First-principles data

Within transition-state theory on rev-vdW-DF2//r2SCAN+rVV10, the reaction SiH3Cl(g) → SiH3* + Cl* (dissociative adsorption; SiH3 goes to the Ge atom and Cl to the Si atom) at neighbouring atoms of two dimers in one row (bare Si and bare Ge) on otherwise H-covered Si(001)-2×1 (2.36 nm² cell) (remark: r2SCAN+rVV10 missed its lab check on barriers) is found to have a common logarithm of the barrier-crossing frequency per free site, in s⁻¹, from the gas at 1 Torr and 400 °C of 4.0, a common logarithm of the barrier-crossing frequency per free site, in s⁻¹, from the gas at 1 Torr and 600 °C of 3.6, a common logarithm of the barrier-crossing frequency per free site, in s⁻¹, from the gas at 1 Torr and 800 °C of 3.4, a common logarithm of the barrier-crossing frequency per free site, in s⁻¹, from the gas at 1 Torr and 1000 °C of 3.3, a log10(k/s⁻¹) from the adsorbed state at 400 °C of 10.3 and a log10(k/s⁻¹) from the adsorbed state at 600 °C of 10.9.
The etch step (*O)Si(OH)3 + HCOOH(g) → *OH + Si(OCHO)(OH)3(g) (HCOOH breaking the last Si-O back bond; once the site has reacted with 2 H2O) on amorphous SiO2 with 4.1 OH per nm² (at the Si that starts bonded to O at 1.61, O at 1.61, O at 1.63 and O at 1.65 Å, whose 1.63 Å bond breaks, 1.45 nm² cell) was studied in transition-state theory on HSE06-D3(BJ)//r2SCAN+rVV10 with a ωB97M-V cluster correction (remark: r2SCAN+rVV10 missed its lab check on barriers; a higher saddle may lie on the way; one patch of a glass that a learned potential made; one site of one small amorphous model; the products lie above the transition state; the surface is metastable, as it has a lower form), where its log10 of the elementary-step rate per free surface site in s⁻¹ from the gas at p = 1 Torr and T = 250 °C equals -9.4, its log10 of the elementary-step rate per free surface site in s⁻¹ from the gas at p = 1 Torr and T = 600 °C equals -5.7, its log10(k/s⁻¹) for barrier crossing from the adsorbed state at 25 °C equals -18.5, its log10(k/s⁻¹) for barrier crossing from the adsorbed state at 250 °C equals -5.6 and its log10(k/s⁻¹) for barrier crossing from the adsorbed state at 600 °C equals 1.3.
Within transition-state theory on rev-vdW-DF2//r2SCAN+rVV10, the etch step (*Ge)(*Si)(*SiCl)SiCl + HCl(g) → (*Si)(*SiCl)SiCl2 + *GeH (HCl breaking the Si-Ge back bond; Ge in place of one of the site's Si neighbours) on Si(100)(2×1) with two Cl atoms per dimer (one on each Si) (1.18 nm² slab model) (remark: r2SCAN+rVV10 missed its lab check on barriers) is found to have a log10 of the elementary-step rate per free surface site in s⁻¹ from the gas at p = 1 Torr and T = 25 °C of -19.8, a log10 of the elementary-step rate per free surface site in s⁻¹ from the gas at p = 1 Torr and T = 250 °C of -10.1, a log10 of the elementary-step rate per free surface site in s⁻¹ from the gas at p = 1 Torr and T = 600 °C of -4.8 and a log10(k/s⁻¹) for barrier crossing from the adsorbed state at 25 °C of -13.5.
The reaction SiH2(g) + H* → SiH3* (insertion in a surface bond) at a surface C atom on H-covered (000-1) face of 4H-SiC (lateral cell area of 0.98 nm²) was studied in transition-state theory on HSE06-D3(BJ)//r2SCAN+rVV10 (remark: not checked against measurements; a structure isn't fully relaxed), where its common logarithm of the barrier-crossing frequency per free site, in s⁻¹, from the gas at 1 Torr and 1100 °C equals 2.9, its common logarithm of the barrier-crossing frequency per free site, in s⁻¹, from the gas at 1 Torr and 1350 °C equals 3.0 and its common logarithm of the barrier-crossing frequency per free site, in s⁻¹, from the gas at 1 Torr and 1600 °C equals 3.0.
Within transition-state theory on r2SCAN+rVV10, the reaction NH3(g) → NH2* + H* (dissociative adsorption) at the two atoms of one dimer (bare Ge and bare Ge) on clean Ge(001)-2×1 (2.56 nm² cell) (remark: this method missed its lab check on barriers) is found to have a common logarithm of the barrier-crossing frequency per free site, in s⁻¹, from the gas at 1 Torr and 300 °C of 1.6, a common logarithm of the barrier-crossing frequency per free site, in s⁻¹, from the gas at 1 Torr and 400 °C of 1.7, a common logarithm of the barrier-crossing frequency per free site, in s⁻¹, from the gas at 1 Torr and 500 °C of 1.8, a log10(k/s⁻¹) from the adsorbed state at 300 °C of 2.0, a log10(k/s⁻¹) from the adsorbed state at 400 °C of 3.5 and a log10(k/s⁻¹) from the adsorbed state at 500 °C of 4.6.
The etch step *NH + HCl(g) → Cl (on 1 Ga) + *NH-H (HCl splitting its H-Cl bond) on GaN(10-10), with one F on each top Ga and one H on each top N (0.99 nm² cell) was studied in transition-state theory on rev-vdW-DF2//r2SCAN+rVV10 (remark: not checked against measurements), where its log10 of the elementary-step rate per free surface site in s⁻¹ from the gas at p = 1 Torr and T = 25 °C equals -22.3, its log10 of the elementary-step rate per free surface site in s⁻¹ from the gas at p = 1 Torr and T = 250 °C equals -11.8, its log10 of the elementary-step rate per free surface site in s⁻¹ from the gas at p = 1 Torr and T = 600 °C equals -6.0, its log10(k/s⁻¹) for barrier crossing from the adsorbed state at 25 °C equals -19.6, its log10(k/s⁻¹) for barrier crossing from the adsorbed state at 250 °C equals -6.3 and its log10(k/s⁻¹) for barrier crossing from the adsorbed state at 600 °C equals 0.8.
The ligand transfer F* + TiCl4 → Cl* + TiFCl3, which hands Cl to a top Ti atom (originally bonded to 4 O and 2 F) on anatase TiO2(101) covered with 10.3 F per nm² (A = 1.16 nm² per surface cell) was studied in transition-state theory on ωB97M-V//r2SCAN+rVV10 (remark: r2SCAN+rVV10 missed its lab check on barriers; a lower path may exist), where its log10 of the gas-surface reaction rate per open site in s⁻¹ at 1 Torr and 150 °C, gas phase as the initial state equals -5.4, its log10 of the gas-surface reaction rate per open site in s⁻¹ at 1 Torr and 250 °C, gas phase as the initial state equals -4.2, its log10 of the gas-surface reaction rate per open site in s⁻¹ at 1 Torr and 350 °C, gas phase as the initial state equals -3.3, its log10(k/s⁻¹) from the adsorbed state at 150 °C equals 1.6, its log10(k/s⁻¹) from the adsorbed state at 250 °C equals 3.5 and its log10(k/s⁻¹) from the adsorbed state at 350 °C equals 4.8.
Within transition-state theory on r2SCAN+rVV10, the reaction N-HfCl3* + NH3 → N-HfCl2(NH2)* + HCl (co-reactant's ligand exchange; following N-H* + HfCl4 → N-HfCl3* + HCl; the grafted Hf is bonded to one N and three NH2 of the surface) on β-Si3N4(0001) with 6.0 NH2 and 6.0 NH per nm² (1.50 nm² cell) (remark: this method missed its lab check on barriers; the products lie above the transition state) is found to have a common logarithm of the barrier-crossing frequency per free site, in s⁻¹, from the gas at 1 Torr and 100 °C of -10.7, a common logarithm of the barrier-crossing frequency per free site, in s⁻¹, from the gas at 1 Torr and 200 °C of -8.0, a common logarithm of the barrier-crossing frequency per free site, in s⁻¹, from the gas at 1 Torr and 300 °C of -6.2, a common logarithm of the barrier-crossing frequency per free site, in s⁻¹, from the gas at 1 Torr and 400 °C of -5.0, a log10(k/s⁻¹) from the adsorbed state at 100 °C of -7.4 and a log10(k/s⁻¹) from the adsorbed state at 200 °C of -3.4.
Within transition-state theory on RPBE//r2SCAN+rVV10, the etch step NF3(g) → F (on 1 Al) + 2 F (each on 2 Al) + N (on 2 Al and 2 Ni) (NF3 breaking its N-F bond) on bare (110) facet of NiAl (A = 0.92 nm² per surface cell) (remark: not checked against measurements) is found to have a log10 of the gas-surface reaction rate per open site in s⁻¹ at 1 Torr and 25 °C, gas phase as the initial state of -10.5, a log10 of the gas-surface reaction rate per open site in s⁻¹ at 1 Torr and 250 °C, gas phase as the initial state of -5.1 and a log10 of the gas-surface reaction rate per open site in s⁻¹ at 1 Torr and 600 °C, gas phase as the initial state of -2.0.